Calculations on gold on the platinum site (AuPt) in Rb3PtH5 (P4/mbm) (1 in 4) with LDA (remark: doubtful: the moment doesn't fit the electron count, so bands are partly filled on this k-mesh) yield a net μ_spin per cell of 0.875 μB and a max. atomic spin moment m_s of 0.052 μB.